DFT results

Compound & Space group & Functional & Result \\
\hline
SrScSi4 & No. 55 & r2SCAN & mean Sr Bader volume 19.0 Å^3; mean Sc Bader volume 11.6 Å^3; mean Si Bader volume 22.7 Å^3 \\
Mg3Pd4Sn2 & No. 164 & r2SCAN & mean Mg Bader volume 6.0 Å^3; mean Pd Bader volume 23.3 Å^3; mean Sn Bader volume 21.4 Å^3 \\
Ca2Ir2P & No. 15 & r2SCAN & mean Ca Bader volume 13.6 Å^3; mean Ir Bader volume 26.4 Å^3; mean P Bader volume 19.0 Å^3 \\
LaIr2SnAs & No. 129 & r2SCAN & mean La Bader volume 21.3 Å^3; mean Ir Bader volume 22.8 Å^3; mean Sn Bader volume 18.9 Å^3; mean As Bader volume 16.6 Å^3 \\
Pt2O3 & Cmmm & r2SCAN & mean Pt Bader volume 14.9 Å^3; mean O Bader volume 9.7 Å^3 \\
Ag3In2(PO4)3 & C2/c & r2SCAN & mean Ag Bader volume 18.1 Å^3; mean In Bader volume 11.5 Å^3; mean P Bader volume 2.8 Å^3; mean O Bader volume 13.4 Å^3 \\
Zr5CoPb3 & No. 193 & r2SCAN & mean Zr Bader volume 17.0 Å^3; mean Co Bader volume 19.5 Å^3; mean Pb Bader volume 30.7 Å^3 \\
Ti2AuSi2 & No. 127 & r2SCAN & mean Ti Bader volume 10.3 Å^3; mean Au Bader volume 22.3 Å^3; mean Si Bader volume 16.2 Å^3 \\
NiCo(TeO3)2 & C2 & r²SCAN+U & mean Ni Bader volume 9.2 Å^3; mean Co Bader volume 11.3 Å^3; mean Te Bader volume 18.9 Å^3; mean O Bader volume 14.2 Å^3 \\
Y2(SO4)3 & No. 60 & r2SCAN & mean Y Bader volume 12.7 Å^3; mean S Bader volume 3.4 Å^3; mean O Bader volume 17.8 Å^3 \\
LaYAl4 & No. 216 & r2SCAN & mean La Bader volume 23.4 Å^3; mean Y Bader volume 17.5 Å^3; mean Al Bader volume 21.8 Å^3 \\
Ni2GaO4 & No. 227 & r²SCAN+U & mean Ni Bader volume 7.8 Å^3; mean Ga Bader volume 8.9 Å^3; mean O Bader volume 11.2 Å^3 \\
LaGaF & R-3m & r2SCAN & mean La Bader volume 22.6 Å^3; mean Ga Bader volume 24.4 Å^3; mean F Bader volume 14.7 Å^3 \\
La3Fe2Si4 & No. 12 & r2SCAN & mean La Bader volume 22.6 Å^3; mean Fe Bader volume 15.4 Å^3; mean Si Bader volume 23.0 Å^3 \\
BaMgPt2Zn & No. 119 & r2SCAN & mean Ba Bader volume 24.6 Å^3; mean Mg Bader volume 6.4 Å^3; mean Pt Bader volume 30.5 Å^3; mean Zn Bader volume 16.2 Å^3 \\
Sc2ZrRh3 & No. 65 & r2SCAN & mean Sc Bader volume 10.2 Å^3; mean Zr Bader volume 13.1 Å^3; mean Rh Bader volume 22.8 Å^3 \\
Cs3Lu2Cl9 & No. 167 & r²SCAN+rVV10 & mean Cs Bader volume 37.0 Å^3; mean Lu Bader volume 13.3 Å^3; mean Cl Bader volume 32.0 Å^3 \\
LaNiRhP2 & No. 129 & r2SCAN & mean La Bader volume 19.0 Å^3; mean Ni Bader volume 11.8 Å^3; mean Rh Bader volume 16.6 Å^3; mean P Bader volume 16.4 Å^3 \\
Sc3AgGa12 & No. 123 & r2SCAN & mean Sc Bader volume 11.4 Å^3; mean Ag Bader volume 17.9 Å^3; mean Ga Bader volume 18.4 Å^3 \\
Zr4RhCu & I422 & r2SCAN & mean Zr Bader volume 18.7 Å^3; mean Rh Bader volume 22.9 Å^3; mean Cu Bader volume 18.1 Å^3 \\
GdMoB4 & Pbam & r2SCAN & mean Gd Bader volume 14.6 Å^3; mean Mo Bader volume 13.2 Å^3; mean B Bader volume 9.2 Å^3 \\
Li2HfSe2S & No. 71 & r2SCAN & mean Li Bader volume 3.7 Å^3; mean Hf Bader volume 12.9 Å^3; mean Se Bader volume 33.6 Å^3; mean S Bader volume 29.2 Å^3 \\
monoclinic CoC2O4·2H2O & - & r²SCAN+U+rVV10 & mean Co Bader volume 9.5 Å^3; mean H Bader volume 1.7 Å^3; mean C Bader volume 5.0 Å^3; mean O Bader volume 15.0 Å^3 \\
Pd2Se & No. 15 & r2SCAN & mean Pd Bader volume 15.9 Å^3; mean Se Bader volume 17.7 Å^3 \\